Crystal & Space group & System & Theory & Remark & Result \\
\hline
amorphous InGaZnO4 & - & In atom (bonded to 6 O; 3.79 Å from the defect) at interstitial H (charge -1; as a hydroxyl; nearest metals Zn at 2.4 Å, Ga at 2.4 Å, Zn at 2.7 Å, In at 3.1 Å and In at 3.3 Å) & LAK on r²SCAN geometries & such values missed their lab check, which had only other elements; a learned potential made the glass; metals trap two of the electrons, and in HSE06 such forms are almost never as stable as charge +1; includes a lasting rearrangement of the glass; the sign means little, as η is near 1 & C_Q (e²qQ/h) of ¹¹⁵In -142 MHz \\
m-zirconium(IV) oxide & - & nitrogen interstitial (N(i)), charge +2, spin 1/2, about C1 symmetry, nucleus: O with 4 Zr at 2.10 to 2.27 Å, 2.46 Å from the atom with the most spin & DD-PBE0 on HSE06 geometries & - & isotropic ¹⁷O HFCC -12.4 MHz; ¹⁷O dipolar hyperfine coupling T (A∥ = a_iso + 2T) -3.45 MHz; quadrupolar coupling constant χ of oxygen-17 -1.08 MHz; site spin magnetisation (Voronoi-cell integration) 0.019 electrons \\
otherwise H-saturated Si(110) & - & reaction SiH3* + H* → SiH2* + H2(g) (elimination from an adsorbed fragment; the group's H leaves with the other site's H) at two bonded surface atoms (Si-SiH3 and Si-H), 1.25 nm² surface cell & r²SCAN+rVV10 & not checked against measurements & forward reaction barrier, Ea,fwd 2.65 eV \\
o-HfO2 (Pca21) with 6.25 cation % Al filled layer by layer into adjacent cation planes stacked along [001] and compensating vacancies at 1.56% of the O positions & - & Hf30Al2O63 cell relaxed to zero stress, P reversal in 32 f.u., lowest-energy path obtained with no constraints imposed & HSE06 on r²SCAN+rVV10 geometries & not checked against measurements & ferroelectric switching energy barrier 50.6 meV per formula unit \\
amorphous SiOCN (hydrogen content 11 at.%, cell composition Si40O40N18C10H14) & - & reaction Si-C + NH3 → Si-NH2 + H-C of one molecule with one Si-C bond, at one 1.89 Å bond picked for a low transition state, with the attacked Si bonded to 2 O, 1 N and 1 C, and the leaving C to 2 H and 2 Si at angles of 101°, 111° and 118° to the bond & r²SCAN+rVV10 & not checked against measurements; the glass is a bond-switching model & relative energy ΔE of the reactant complex (free gas + empty glass = 0) -0.19 eV \\
amorphous In-Ga-Zn oxide (In:Ga:Zn = 2:2:1) & - & O atom (bonded to 1 In and 2 Ga at 1.82 to 2.05 Å), defect-free, quenched sample 3 & r²SCAN with semicore states & such values missed their lab check; a learned potential made the glass & ¹⁷O C_Q 5.21 MHz \\
the aqueous cleavage of the Hf-O bond of Hf(OH)3-OTi(OH)3 (a cluster model of doped or mixed HfO2) by H3PO4 & - & 3 further explicit waters, etchant at 1 mol/L, a path on which the metal first binds the new group & LC-ωPBE-D3(BJ)/SMD//B3LYP-D4 & this method missed its lab check; includes the metal's uptake of water; the metal may hold too few waters; forms with a further bridge, which can be much lower, were left out & Gibbs energy ΔG of the post-reactive complex relative to the reactants at infinite separation (25 °C) -76.0 kJ mol⁻¹ \\
scission of chemisorbed Ni(CO) into adsorbed Ni and adsorbed CO on Si-terminated NiSi2(111) & - & - & optB88-vdW//rev-vdW-DF2 & this method puts whole depositions too far uphill & ΔEr (each adsorbed species calculated separately) 1.24 eV \\
an isolated pair of neutral Au and Bi atoms & - & lowest electronic state found, head-on collision, by centre-of-mass energy & scalar-relativistic LDA & not checked against measurements; lacks spin-orbit coupling, which matters here & minimum internuclear distance at a collision energy of 1 eV 1.999 Å; minimum internuclear distance at a collision energy of 3 eV 1.926 Å; minimum internuclear distance at a collision energy of 10 eV 1.777 Å; minimum internuclear distance at a collision energy of 30 eV 1.578 Å; minimum internuclear distance at a collision energy of 100 eV 1.319 Å \\
bare Ru(0001) against ZrO2(-111) (monoclinic, hydroxylated, 4.5 bridging OH per nm²) & - & initial uptake of (ethylcyclopentadienyl)(pyrrolyl)ruthenium with no inhibitor, precursor partial pressure 10 Pa & transition-state theory on r²SCAN+rVV10 (no better than guessing on published processes) & this method missed its lab check on sticking probabilities; first steps on ideal surfaces, not a film's selectivity; this approach missed its lab check on selectivity; uptake on Ru(0001) may be too high; uptake on ZrO2 is rough & log10[uptake rate on Ru(0001) / uptake rate on ZrO2] at 350 °C 4.1 \\
TiN (100), bare & - & reaction MoCl5 → MoCl4* + Cl* at a full inhibitor layer of hexanethiol (bound by HexSH → C6H13S* + ½ H2; 5.6 per nm²), less one molecule per cell,, 1.78 nm² supercell, gas pressure 10 Pa & transition-state theory on rev-vdW-DF2//r²SCAN+rVV10 & not checked against measurements; from a constrained structure, not a true saddle; the inhibitors move aside, over an unknown barrier; the top may be a constrained point on the way into the layer; with estimated vibrations & log10 of the reaction probability per surface collision at 400 °C -3.9 \\
hydroxylated wurtzite ZnO(0001), with 5.6 bridging OH per nm² & - & O atom (in C2H5O3Zn; bonded to O and Zn) of the adsorbed product of the step O-ZnEt* + O3 → O-Zn(OOOEt)* (earlier: ZnEt2 binds at O-H and loses Et as C2H6), coverage 0.92 per nm² & HSE06 ΔSCF on r²SCAN+rVV10 geometries & not checked against measurements; the slab has an unscreened polarization field; the product may have lower forms & O 1s CLS vs. O-bonded O in gas-phase O3 -6.62 eV \\
methylated a-SiO2 representing SiOCH, with surface densities of 2.8 nm⁻² for Si-CH3 and 1.4 nm⁻² for OH & - & reaction CF3COOH → O2CCF3* + H* (opening one of the surface's Si-O bonds), 1.45 nm² supercell & r²SCAN+rVV10 & one patch of a glass that a learned potential made; the slab may have a lower form & Bader charge of the reacting Si atom at the transition state 3.21 e; Bader charge of the reacting H atom at the transition state 0.65 e \\
Ru(0001)-(2×2) with 0.25 ML of O in hcp sites & - & Cl atom (bonded to Si, and to Ru of the surface) of intact adsorbed SiMe2Cl2, areal coverage of 0.99 per square nanometer & r²SCAN on r²SCAN+rVV10 geometries & at best metastable, as a reacted form is lower & Bader atomic charge q(Cl) in the electronic ground state -0.71 e; Q_Bader of Cl (final state, incl. core-hole charge) -0.10 e; number of electrons gained by the adsorbate on core-hole formation from Bader analysis, which overestimates the charge transfer 0.35 \\
Co (cobalt metal) & Fm-3m & oxygen interstitial (O(i)), FM state, most stable position, O 6-fold coordinated to Co & RPBE & - & net Bader charge of oxygen -1.11 e; oxygen atomic volume V from Bader partitioning 7.7 Å³; μ(O) 0.17 μ_B; defect-induced change in the total magnetic moment -0.3 μ_B \\
Rh(CH2CHCH2)3* → Rh(CH2CHCH2)2* + CH2CHCH2* on Rh(111) precovered with 5.1 H atoms/nm² & - & surface cell area 1.57 nm² & r²SCAN+rVV10//rev-vdW-DF2 & the same calculation in rev-vdW-DF2 missed its lab check on clean surfaces' barriers; only an estimate, as no saddle converged; the slab's lower magnetic state isn't used & Ea from the adsorbed reactant 0.44 eV \\
TaN & P-6m2 & free-standing 2.16 nm thick (0001) film, 15 atomic layers, both faces Ta-terminated & RPBE on rescaled r²SCAN geometries & functionals differ widely on its moments & largest local magnetic moment on any atom 0.00 μ_B \\
In4AsP3 & P-43m & C on P's site, an ordered alloy, in the growth that favours it most, with chemical potentials relative to the elements of 0 eV for C and -0.7 eV for P & r²SCAN+rVV10 with HSE06 band edges + a hydrogenic model with r²SCAN's band mass & not checked against measurements & defect formation energy of the 0 charge state for EF at the valence band edge 3.01 eV \\
gaseous SiH3CH & - & - & ωB97M-V//ωB97X-D3(BJ) & not checked against measurements & adiabatic IE with rearrangement upon ionization 6.61 eV \\
oxygen interstitial in a-In2O3 & - & site that at defect charge 0 hosts a peroxo group, with three O–In bonds of 2.21, 2.45 and 2.57 Å from one O and two of 2.18 and 2.23 Å from the other & HISS & a learned potential made the glass; not checked against measurements, and a related check on crystals missed; a single hole may be bound too weakly; one site in one model; a lower form of another sort isn't counted & effective Hubbard correlation energy U of the defect -1.39 eV \\
Si3N4 on the polar planes of GaN & - & Si atom (bonded to 1 H at 1.47 Å and 3 N at 1.69 to 1.74 Å; 5.1 Å into the amorphous Si3N4 from the interface at the N face (000-1) of GaN) in a stack & PBEsol ΔSCF on HSE06 geometries & atoms' shifts narrowly missed their lab check; one small model of the interface; the frozen core made Si's shifts 12% too large in test molecules & Si 2p core-level shift with respect to the mean binding energy in the a-Si3N4 interior -0.66 eV; initial-state component of the silicon 2p chemical shift from the mean peak position inside the amorphous Si3N4 -0.72 eV; final-state contribution to the Si 2p core-level shift relative to the mean line inside the amorphous Si3N4 0.06 eV \\
Si substituting for Ti at the asymmetric 82° grain boundary (-1 3 -2)/(-1 0 1) in C54 TiSi2 & - & lowest arrangement found, 9.93 antisite atoms per nm², with a the shortest axis and c the longest & LAK + Landauer transport & the same calculation in r2SCAN missed its lab check on pure metals' clean boundaries; includes any change in the boundary's own structure; a lower structure may exist & solute contribution to the specific grain boundary resistance 1.5 fΩ m² \\
the reaction CH2CNC* → CH2C* + CN* on Ni(111) & - & - & optB88-vdW//rev-vdW-DF2 & the same calculation in rev-vdW-DF2 missed its lab check & Ea from the adsorbed reactant 0.40 eV \\
AlHCl2(a) → AlHCl(a) + Cl(a) on IrAl(110)-Al/Ir & - & - & harmonic transition-state theory on optB88-vdW//rev-vdW-DF2 & the same calculation in rev-vdW-DF2 missed its lab check on barriers & log10 of the reaction probability per incident gas molecule at 300 °C 0.0 \\